Calculated properties

| Formula | Symmetry | System | Functional | Remark | Result |
|---|---|---|---|---|---|
| Ga4 S1 Se3 | P3m1 | under biaxial strain of -4.5% in the (0001) plane | LDA | - | electron effective mass 0.45 m_e |
| C1 N2 Ti2 V1 | P-3m1 | +1.6% uniaxial deformation along [0001], cell otherwise fixed | PET-MAD-S 1.6 (machine-learned potential) | - | energy relative to the unstrained cell 3.277 meV/atom; uniaxial stress, positive in tension 6.891 GPa |
| Ga3 In1 Te4 | P3m1 | - | r²SCAN+D3(BJ) | - | volume 31.6 Å³/atom |
| Li2 Nb1 O6 Ta1 | R-3 | uniaxially strained by +2% along [1-100] | SCAN | doubtful | hole mass (harmonic mean over directions) 1.764 m_e |
| Al1 Ga1 In1 N4 Sc1 | Imma | under biaxial strain of -0.8% in the (010) plane | PBEsol | - | electron effective mass 0.25 m_e |
| Hf3 Nb1 O8 | Pm-3m | under biaxial strain of +3% in the (001) plane | r2SCAN | doubtful: the average over energy may be far from the value at the Fermi level itself, and can even change the other way | density of states within about 0.4 eV of the Fermi level 0.334 states/eV per atom |
| S4 Sb1 Sn1 Y1 | - | 2D form | WC | doubtful | ionization potential 5.70 eV |
| NaBaHfBiO6 | F-43m | - | PBE | - | formation energy -2.22 eV/atom |